Computed values

With PBEsol, we obtain for intermetallic V4Cr2Mn3 (11-20) (space group P-3m1, trigonal) (film thickness 8.0 Å) a DOS within ~0.2 eV of EF of 0.998 states/eV per atom.

Calculations on the (110) surface of Ti3TaIn2 (space group P4/mmm) (7.0 Å film) with WC yield a DOS within ~0.2 eV of EF of 1.376 states/eV per atom.